Simulation summary

Calculations on ordered CdMnSe0.5Te1.5 (Cm, No. 8) with SevenNet-0+D3(BJ) (machine-learned potential) yield a bulk modulus K of 45 GPa.